Computed values

Crystal; Symmetry; Case; Theory; Remark; Computed band gap [eV]
orthorhombic YPd₃Au₄ intermetallic; Immm, #71; (010)-oriented surface, d_slab = 10.3 Å; HSE06; -; 0.00
monoclinic PtSiS₃; C2/m, #12; -; HSE06; -; 2.70
LaAgOSe; P4/nmm; (100) surface, 10.2 Å film; HSE06; -; 1.62
tetragonal LaYAl₂ intermetallic; I4/mmm, #139; -; PBEsol; -; 0.00
layered alpha-lithium aluminate; -; -; GW (G0W0 from PBE); -; 9.14
tetragonal PrCu₉Cd₂ intermetallic; P4/mbm, #127; (100)-oriented surface, d_slab = 4.2 Å; PBEsol; -; 0.00
cubic SrPbAl₂O₆ (strontium lead aluminum oxide); Fm-3m, #225; -; r2SCAN-L; -; 0.00
Au4Sn; I4/m; -; WC; -; 0.00
hexagonal titanium monoselenide (TiSe); P-6m2, #187; (11-20)-oriented surface, d_slab = 6.7 Å; r2SCAN+SOC; doubtful: the gap is so narrow that the bands may be crossed or inverted; 0.06
Ta2MoSi2; P4/mbm; (100) surface, 13.1 Å film; r2SCAN; -; 0.00
L-Mg₂NF; -; -; HSE06; -; 3.62
orthorhombic LaAgZn₂ intermetallic; Pnma, #62; (001)-oriented surface, d_slab = 15.3 Å; BLYP; -; 0.00
rhombohedral ordered In₀.₂Ga₀.₈P; R3m, #160; (11-20)-oriented surface, d_slab = 3.9 Å; LDA; -; 1.82
monoclinic SnSb₂Te₄; C2/m, #12; -; HSE06; -; 0.51
Hf3Pt2NiAl3; P-62m; -; BLYP; -; 0.00
Y₂Sb (yttrium antimonide); -; (001)-oriented slab, roughly 8 Å in thickness, outermost Y sites occupied by Lu; LDA+U; -; 0.00